First-principles data

At the DFT-PBEsol level, orthorhombic Rh5V (Cmmm) shows an energy of formation of -0.27 eV per atom.
According to BEEF-vdW, Pb substituting for Sb in Zr5TaSb2 (C2/c) (1 in 8) has a density of states within about 0.4 eV of the Fermi level of 0.867 states/eV per atom.
At the DFT-HSE06 level, monoclinic Ge2Si (P2_1) shows a lattice constant a of 5.820 Å, a lattice constant b of 6.987 Å, a lattice constant c of 5.832 Å, a density of 4.855 g/cm³, a mean distance to the nearest neighbour of 2.405 Å and a β of the conventional cell of 90.29 °.
At the Stillinger-Weber (force field) level, Cd2Hg2Zn4Se5S3 (Pm) shows a volume of 24.1 Å³ per atom.
At the DFT-r2SCAN level, monoclinic AgCeCuK2S4 (Cm) shows a density of 4.030 g/cm³, a mean distance to the nearest neighbour of 2.631 Å, a lattice constant a of 14.90 Å, a lattice constant b of 4.020 Å, a lattice constant c of 7.621 Å and a β of the conventional cell of 110.7 °.
According to optB86b-vdW, a 2D sheet of rhombohedral I6Na2Pt (R-3) (2L) has a theoretical band gap of 1.29 eV.
At the WC level, trigonal Al4As3P (11-20) (P3m1) (film thickness 7.9 Å) shows an ionization potential of 5.61 eV.
According to MGGAC, the (001) surface of W4AlSe8 (F-43m) (15.2 Å film) has a density of states within about 0.2 eV of the Fermi level of 0.433 states/eV per atom.
At the DFT-HSE06 level, monoclinic CoIr2 (001) (C2/m) (film thickness 12.0 Å) (remark: doubtful: it includes the strain energy of another functional's geometry) shows a surface energy of 2.59 J/m².
According to DFT-HSE06, tetragonal germanium ditelluride (P4_12_12) has an energy of formation of 0.01 eV per atom.
At the vdW-DF-C09 level, monoclinic SSe3Sn2 (P2/m) shows a theoretical band gap of 0.76 eV.
According to AM05, the (11-20) surface of KBaSb (P63/mmc) (8.9 Å film) has an electron affinity of 1.84 eV.
According to DFT-PBEsol, the (100) surface of Al6AsSb5 (C2) (19.3 Å film) has a surface energy of 0.63 J/m².
At the rVV10 level, a 2D sheet of orthorhombic SeTeW (Pmmn) (thickness 1 layer) shows an energy of formation of -0.10 eV per atom.
According to DFT-r2SCAN, substitutional phosphorus on the arsenic site in tetragonal AsIn2Sb (I-42d) (substitution level 1/8) has a substitution energy of 0.10 eV.
At the MACE-MPA-0 (machine-learned potential) level, tetragonal BaSe2Zn (P4_2/m) shows an energy of formation of -1.29 eV per atom.